Computed values

AlB4N5 (I-4m2), under biaxial strain of -1.5% in the (100) plane by GFN1-xTB (tight binding) -> elastic strain energy 7.376 meV atom⁻¹, average in-plane stress (σ_xx + σ_yy)/2 (tensile > 0) -11.73 GPa